Simulation summary

compound  case  theory  remark  transition level above valence band of Si0.75Ge0.25 (+1/-1) [eV]  transition level below conduction band of Si0.75Ge0.25 (+1/-1) [eV]  transition level above valence band of amorphous SiO2 (+1/-1) [eV]  transition level below conduction band of amorphous SiO2 (+1/-1) [eV]
interstitial H near the interface of SiO2 on Si0.75Ge0.25(110) strained to Si  0.1 Å into the Si0.75Ge0.25 from interface 2, 2 Si neighbours at charge +1, 1 Si at charge -1  DFT-HSE06  one site in one model; its depth differs with its charge; this method missed its lab check  0.45  0.44  4.32  3.15